Simulation summary

| Formula | Space group | Case | Theory | Remark | Result |
|---|---|---|---|---|---|
| the reaction AlH2(CH3)* → AlH2* + CH3* on Al-terminated D023-ZrAl3(110) | - | - | RPBE//rev-vdW-DF2 | - | activation barrier from the adsorbed reactant 0.60 eV; energy of the transition state relative to the gas-phase reactant -1.16 eV |
| TiF3/C54-TiSi2(131) (Si/Ti-terminated, axis convention a < b < c) | - | - | r²SCAN+rVV10//rev-vdW-DF2 | the same calculation in rev-vdW-DF2 missed its lab check on binding energies | harmonic free energy of adsorption at 10 Pa (200 °C) -2.78 eV; harmonic free energy of adsorption at 10 Pa (300 °C) -2.51 eV; harmonic free energy of adsorption at 10 Pa (400 °C) -2.24 eV |
| α-PdCl2(110) | - | top Pd atom (originally bonded to 4 Cl) carrying 1 OCH3 (the surface has 1 Cl fewer), lateral cell area of 1.55 nm² | r²SCAN+rVV10 | - | Bader charge of the Pd atom 0.75 e; total Bader charge of the ligands -0.37 e; outward displacement of the Pd atom -0.01 Å; length of the Pd atom's shortest bond to the surface 2.31 Å; number of the Pd atom's remaining bonds to the surface 3 |
| cubic Y2O3 | - | K hopping between interstitial positions, path: the lowest for long-range travel, charge +1 | DFT-r2SCAN | not checked against measurements | migration barrier at a hydrostatic volume change of -1.5% 1.660 eV; migration barrier at a hydrostatic volume change of +1.5% 1.517 eV; migration barrier at -2% biaxial strain in the (001) plane in the most favourable orientation 1.555 eV; migration barrier at +2% biaxial strain in the (001) plane in the most favourable orientation 1.302 eV; migration barrier at -1% strain under uniaxial stress along [110] in the most favourable orientation 1.520 eV; migration barrier at +1% strain under uniaxial stress along [110] in the most favourable orientation 1.501 eV |
| GaAs | F-43m | manganese on the gallium sublattice at the Ga-core Lomer dislocation, Burgers vector 1/2⟨110⟩, line along ⟨110⟩, glide plane (001), core structure: 5/7 ring, one defect per 16.0 Å of line | HSE06 on r²SCAN geometries | the same calculation in r2SCAN missed its lab check in Si; may be much too strong, as the cell's other dislocations add to the shear; includes the potential of a charged line, which depends on the cell; the crystal between the cell's cores is strongly sheared | binding energy to the dislocation (positive if they attract, charge -1) 0.32 eV |
| bulk solid phase of Al2O3 | R-3c | etch reaction 1/2 Al2O3(s) + 3 HCl(g) + NMe3(g) → AlCl3(NMe3)(g) + 1.5 H2O(g) | RPBE//r²SCAN+rVV10 | only r2SCAN+rVV10 has a lab check's verdict | overall reaction energy per atom removed -0.83 eV |
| m-ZrO2 | - | Au_Zr, N↑ − N↓ equivalent to 1 μB at q = -2 and 0 μB at q = -3, higher-lying local minimum at q = -2 | DD-r²SCAN | it has rearranged away from the named sites; the host also self-traps holes; such values missed their lab check | vertical emission energy if radiative (hole capture at charge -3) 1.64 eV; vertical photoionization energy (hole release from charge -2) 5.08 eV |
| Ge vacancy near the interface of pseudomorphic Si on Si0.75Ge0.25(001) | - | d_int = 7.5 Å in Si0.75Ge0.25 (interface #1), 1NN shell: 2 Ge, 2 Si | TASK | one site in one model; one charge is only metastable; includes a wider rearrangement of the stack; the same calculation in HSE06 missed its lab check | transition level above valence band of Si0.75Ge0.25 (+2/+1) -0.24 eV; transition level above valence band of Si0.75Ge0.25 (+1/0) -0.06 eV |
| one P atom on free-standing monolayer h-BN with a four-atom hole (one N and its three neighbours) | - | where it lands | r²SCAN+rVV10 | bonds of the sheet break open | distance from the sheet's mid-plane 0.04 Å; Bader charge of P 1.97 e; magnetic moment in the PAW sphere of P 0.01 μB; shortest distance from the guest P to the sheet's N 1.61 Å; largest displacement of an atom of the sheet 0.52 Å; net spin moment 1 μB |
| Si | Fd-3m | Cd on Si's site at the 90° Shockley partial, Burgers vector 1/6⟨112⟩, line along ⟨110⟩, glide plane (111), core structure: glide set, with the double-period reconstruction, one defect per 15.4 Å of line | dielectric-dependent r²SCAN hybrid on r²SCAN geometries | the same calculation in r2SCAN missed its lab check | binding energy to the dislocation (positive if they attract, Fermi level at mid-gap, charge 0 at the core and -1 in the bulk) 1.07 eV |
| Ta | Im-3m | palladium replacing tantalum at the pure edge (1/2)⟨111⟩ dislocation, b = 1/2⟨111⟩, ξ ∥ ⟨112⟩, (110) glide plane, defect repeated periodically every 8.0 Å along the line | DFT-PBEsol | - | distance from Pd to its nearest atom (in the bulk) 2.84 Å; Löwdin charge of Pd (in the bulk) 0.39 e |
| ZrSi2 | Cmcm | Bi migration by the vacancy mechanism, on Si's site, paired with a vacancy of Si, axes c < a < b, rich limits set by the pure elements or spontaneous vacancies, ignoring other compounds | PBEsol on r²SCAN geometries | the same calculation in r2SCAN missed its lab check; diffusion in real samples may be far faster | activation energy of diffusion with equilibrium vacancies (Zr-rich) 0.60 eV; activation energy of diffusion with equilibrium vacancies (Si-rich) 1.74 eV |
| Rh | Fm-3m | (111) cleavage through a layer of substitutional Zn on Rh sites, Zn coverage 4.0 atoms nm⁻² or 1 per 4 primitive 1×1 cells, no net cell charge, cleavage through a 2.19 Å interlayer gap, Zn on the relaxed free surface after separation | DFT-r2SCAN | r2SCAN probably overstates the clean faces' magnetism | work function (of the face with Zn) 5.0 eV |
| hydrogen interstitial near the heterointerface of an amorphous ZrO2 film on amorphous Al2O3 | - | on the a-Al2O3 side, 0.3 Å from interface 2, bonds: 1 O at charge +1, 2 Zr at charge -1 | HISS | one site in one model; the H stays a proton, with its electrons on the stack's own atoms; the same calculation in HSE06 missed its lab check | effective correlation energy U (charge 0) -2.41 eV |
| InN (space group P6_3mc) doped with 8.9×10²⁰ cm⁻³ of Si replacing 2.78% of the In atoms | - | periodically doped with neutral impurities, r2SCAN cell parameters from before doping, excluding SOC | LAK on r²SCAN geometries | the same calculation in HSE06 missed its lab check | Fermi level above the valence band edge 1.815 eV; rise of the absorption edge 1.623 eV; optical effective mass of the electrons 0.418 m_e; unscreened plasma energy 1.71 eV |
| amorphous In-Ga mixed oxide with a molar In-to-Ga ratio of 1:1 | - | 19 O atoms (those within 4 Å of the defect) at an O vacancy with one H 3.3 Å away (charge -1; as H on metal; the missing O was bonded to 1 In and 2 Ga; the metals nearest to the vacant site are In at 1.5 Å, Ga at 1.7 Å, Ga at 2.7 Å, Ga at 3.5 Å and In at 3.7 Å) | DFT-r2SCAN | not checked against measurements; a learned potential made the glass; metals trap two of the electrons, and in HSE06 such forms are almost never as stable as charge +1; without the cell's charged background, about 0.2 eV higher per unit of positive charge | mean initial-state O 1s binding-energy shift (relative to the same atoms without the defect) -0.04 eV |